Calculated properties

At the r2SCAN level, CoFe$_2$ (Cmcm) shows a calculated band gap of 0.00 eV.
According to GW (G₀W₀@HSE06), Ag$_2$CdGeSTe$_3$ (Cm) (Cm chemical order, 50% hetero-pairs) has a calculated band gap of 0.96 eV.